Calculated properties

## unsupported (101) nanosheet comprising 8 cationic layers of orthorhombic Pca21-Hf0.5Zr0.5O2, polar axis c, Hf and Zr in alternate planes, at -3% biaxial strain, bare, faces named by its polarization as cut
PBEsol in Quantum ESPRESSO on r2SCAN+rVV10 geometries results
remark: not checked against measurements; the film left that phase as it relaxed, and what it became depends on the search
slab excess energy over the equally strained bulk, divided by the combined area of both faces: 1.762 J/m^2

## gas-phase reaction Mo(NtBu)2(StBu)2 + SiH4 → Mo(NtBu)2H(StBu) + SiH3(StBu)
ωB97M(2)//PBE0-D3(BJ) results
remark: not checked against measurements
ΔH_298K for the reaction: 71.2 kJ mol⁻¹

## 2H-MoSe2 (P63/mmc) with P on 2.08% of the Se sites (6.7×10²⁰ cm⁻³), bulk layered crystal, periodic array of neutral dopants, at the undoped r2SCAN+rVV10 lattice, no spin-orbit coupling
LAK on r2SCAN+rVV10 geometries results
remark: the same calculation in HSE06 missed its lab check
calculated bandgap shift of the undoped host with the same number of holes and a uniform compensating background: 0.002 eV

## polar dissociation of an isolated SiH2(NH2)2 molecule to SiH2(NH2)⁺ and NH2⁻ by electron impact
CCSD(T)//ωB97X-D3(BJ) results
remark: not checked against measurements
thermodynamic energy threshold E_thr at 0 K: 10.50 eV

## MnP-type NiSi(010) / 4 atomic planes of hcp Ti(0001) / MnP-type NiSi(010) junction, stacking sequence from the bottom, 1:4:1 surface-cell match, coherency strain at most 3.4%, relative azimuthal rotation of close-packed rows between neighbours 13° then 13°
RPBE results
remark: the same calculation in r2SCAN missed its lab check; an idealized interface; a layer is distorted or partly rebuilt
Wad of the Ti/upper NiSi interface: 3.87 J/m^2

## H* + TiF2* → HF* + TiF* on Al-terminated Al3Ti(110)
harmonic transition-state theory on rev-vdW-DF2 results
remark: this method missed its lab check on barriers; the saddle is only one stage's, and another may be higher; DFT didn't follow the whole path
log₁₀(k1/s⁻¹), forward step, per site with θ = 1 for each adsorbed reactant, T = 200 °C: -9.5
log₁₀(k1/s⁻¹), forward step, per site with θ = 1 for each adsorbed reactant, T = 300 °C: -5.3
log₁₀(k1/s⁻¹), forward step, per site with θ = 1 for each adsorbed reactant, T = 400 °C: -2.3
300 °C reverse rate constant per site at unit coverages, log10(k/s⁻¹): 10.5

## CF3CFC(O)CF(CF3)2⁺ (rearranged) + F + 2e⁻ channel in the electron ionization of gas-phase C6F12O, parent molecule: perfluoro(2-methyl-3-pentanone)
ωB97M-V//ωB97X-D3(BJ) results
thermodynamic energy threshold E_thr at 0 K: 13.93 eV

## InGaZnO4 (amorphous, low density, 5.53 g/cm³), O atom (neighbours Zn at 1.95 Å (which has 4 O), Zn at 1.95 Å (4 O), Zn at 2.02 Å (4 O), Zn at 2.04 Å (4 O); 3.45 Å from the defect) at an O vacancy (charge 0; the missing O was bonded to 1 In, 1 Ga and 1 Zn; nearest metals Zn at 1.4 Å, Ga at 1.7 Å, In at 1.9 Å, Zn at 2.8 Å and Zn at 3.4 Å)
r2SCAN ΔSCF results
remark: not checked against measurements; a learned potential made the glass
O 1s chemical shift in binding energy, referenced to the average of all O sites in the defect-free film: 0.03 eV

## gas-phase reaction Ti(NMe2)4 + H2O → Ti(NMe2)3(OH) + HNMe2
CCSD(T)//PBE0-D3(BJ) results
remark: not checked against measurements; the barrier from the reactants' complex may be much higher
apparent enthalpy barrier of the single step at 298 K, relative to infinitely separated reactants: 1.0 kJ mol⁻¹

## tetragonal B2Mo2Ta (P4/mbm, no. 127), r2SCAN-optimized geometry
r2SCAN + Boltzmann transport with a constant relaxation time results
remark: this method missed its lab check on Hall coefficients for a constant mean free path
weak-field ordinary Hall coefficient at 295 K with the magnetic field along the a axis: -2.76 ×10⁻¹⁰ m³/C
low-field ordinary RH (295 K, H ∥ c): -3.84 ×10⁻¹⁰ m³/C
low-field ordinary Hall constant at 295 K, averaged over field directions (positive if hole-like): -3.12 ×10⁻¹⁰ m³/C

## H/Ge(110), reaction SiH2Cl2(g) + H* → SiHCl2* + H2(g) (exchange with a surface group; the two bonds swap partners) at a surface Ge atom, surface cell area 1.36 nm²
r2SCAN+rVV10 results
ZPE shift of the forward reaction barrier, from the adsorbed state: -0.05 eV
zero-point energy correction to the transition-state energy relative to the separated reactants: -0.04 eV
change in zero-point energy on adsorption, before reaction: 0.01 eV
ZPE contribution to the overall reaction energy, with reactants and products both at infinite separation: -0.12 eV

## reaction TaCp(NH)(CO)* → TaCp(CO)* + NH* on N-terminated ε-TaN(10-11)
harmonic transition-state theory on optB88-vdW//rev-vdW-DF2 results
remark: the same calculation in rev-vdW-DF2 missed its lab check on barriers; the saddle has no imaginary mode on a rigid slab; the barrier may be too low, as DFT didn't follow the whole path
log10(k1/s⁻¹), forward step, T = 200 °C: 9.3
log10(k1/s⁻¹), forward step, T = 300 °C: 9.9
log10(k1/s⁻¹), forward step, T = 400 °C: 10.4
300 °C reverse rate constant per site at unit coverages, log10(k/s⁻¹): 4.2

## one Mo atom on a free-standing octahedral (1T) ZrS2 monolayer missing one S atom from the upper face and a nearest S atom from the lower face
HSE06+rVV10 on r2SCAN+rVV10 geometries results
remark: the same calculation in r2SCAN+rVV10 missed its lab check; includes a lasting relaxation of the sheet; the empty opening is metastable
adsorption energy at the most stable site, relative to the isolated atom (positive = bound): 4.01 eV
most favourable site energy, adatom on the perfect sheet taken as zero: -0.50 eV

## m-phase HfO2 (P21/c) with a cerium content of 6.25% of all cations, -2% biaxial strain relative to the polar phase's (001) plane, lowest-energy orientation for this phase, one Hf30Ce2O64 SQS cell
HSE06 on r2SCAN+rVV10 geometries results
remark: not checked against measurements
calculated bandgap energy (counting any defect levels): 4.3 eV

## the reaction Ti(N(CH3)2)2Cl2* + H* → Ti(N(CH3)2)2Cl* + HCl* on Si-terminated C54-TiSi2(111)
r2SCAN+rVV10//rev-vdW-DF2 results
remark: the same calculation in rev-vdW-DF2 missed its lab check
activation barrier with respect to the separately adsorbed reactants: 1.98 eV

## Si-terminated hexagonal MoSi2(10-11) with adsorbed SiH3
optB88-vdW//rev-vdW-DF2 results
remark: the same calculation in rev-vdW-DF2 missed its lab check; some starts fell apart, so it may be short-lived
formation energy (reference species: SiH4(g), H2(g)): -0.71 eV

## Cu (Fm-3m), (354) surface, unreconstructed, vicinal to (111)
DFT-PBEsol results
remark: not checked against measurements
surface energy: 1.8 J/m^2
experiment: Cu (Fm-3m): mean surface energy 1.65 J/m²

## amorphous AlN, reaction Al-N + HF → Al-F + H-N of one molecule with one Al-N bond, at one 1.99 Å bond picked as typical, with the attacked Al bonded to 4 N, and the leaving N to 4 Al at angles of 102°, 103° and 126° to the bond
r2SCAN+rVV10 results
remark: a learned potential made the glass; the molecule falls apart with no barrier
calculated HOMO–LUMO gap of the product cell at Γ: 3.01 eV

## bare TiN(100), O atom (bonded to C and Hf, and to Ti of the surface; one of 4 alike) of intact adsorbed Hf(OMe)4, coverage 0.86 per nm²
PBEsol ΔSCF on r2SCAN+rVV10 geometries results
remark: its lab check passed, but had no case like this; the hole is probably overscreened in this small cell
binding energy Eb of the oxygen 1s level with respect to the Fermi energy after calibration to one experimental line: 532.49 eV

## gas-phase ligand exchange Rh(C2H4)2(acac) + Al(CH3)3 → Rh(C2H4)2(CH3) + Al(acac)(CH3)2, acac: acetylacetonate
ωB97X-D3(BJ) results
length of the newly formed Rh–C bond in the first product: 1.97 Å
Mayer bond order of the new Rh-C bond in the first product: 1.10
q_Hirshfeld(Rh) in product 1: 0.35 e
interatomic distance R(Al-O) of the newly created bond in the second product: 1.85 Å
Mayer bond order between the newly bonded Al and O atoms in the second product: 1.34
Hirshfeld charge of the aluminum atom in the second product: 0.50 e

## cubic BN (F-43m, no. 216), substitutional sodium impurity at the boron site, net charge: +1, unpaired electrons: 3, free-carrier scattering omitted
r2SCAN + T-matrix and Boltzmann transport results
remark: this method missed its lab check on dopants that give free carriers; the defect's scattering is probably a little low; leaves out scattering by the defect's spin or reorientation
number density of defects degrading the 300 K lattice thermal conductivity by 10%: 3.6e+18 per cm³
number density of defects degrading the 300 K lattice thermal conductivity by 50%: 6.2e+19 per cm³

## the aqueous equilibrium [Ru(H2O)6]³⁺ + C3H3N2⁻ ⇌ [Ru(C3H4N2)(OH)(H2O)4]²⁺ + H2O, ligand, in any protonation state: pyrazole
ωB97M-V/SMD//B3LYP-D4 with no outer waters results
remark: this method missed its lab check; the method's mean absolute error on like measurements is 8.1 log units
log10 of the complex formation constant at 25 °C: 34.1
standard Gibbs free energy of reaction at 25 °C: -194.8 kJ mol⁻¹

## α-cristobalite SiO2(101) with 4.9 Cl per nm², reaction Cl* + BuSH → SBu* + HCl (BuSH = butanethiol), 1.63 nm² cell, gas at 10 Pa
transition-state theory on rev-vdW-DF2//r2SCAN+rVV10 results
remark: not checked against measurements
Arrhenius activation energy of the gaseous product's desorption step, 250 °C: 0.23 eV
log10 of the desorption rate constant of the gaseous product in s⁻¹ at 250 °C: 12.6

## freestanding (100)-oriented monoclinic HfO2 (P21/c) thin film with a thickness of 6 cation layers, added O coverage of 1 per 27 Å² on each face, bound as peroxide
r2SCAN+rVV10 results
remark: not checked against measurements
surface energy (mean of both faces, relative to the crystal and free O2 at 0 K): 2.4 J/m^2
formation energy relative to monoclinic P21/c bulk and gas-phase O2 at 0 K: 690.5 meV per cation
adsorption energy per O atom as peroxide, relative to the bare film and O2 (negative if favorable): 0.405 eV
magnitude of the vacuum-level offset between the two faces: 0.91 eV
ΔIP vs. bare film (bulk VBM reference, mean of both surfaces): 0.65 eV